Calculated properties

Crystal; Symmetry; System; Functional; Theoretical energy gap [eV]
Ca3Ag2Ga; Cmmm, #65; -; LAK; 0.00
In2PbBr2I2; C2/m, #12; ε_biax = +0.8% in the (100) plane; M05; 2.95
tetragonal BaO2; I4/mmm; +0.75% uniaxial strain along [110]; HSE06; 3.78
YZn2Ge; Amm2, #38; -; r2SCAN+SOC; 0.00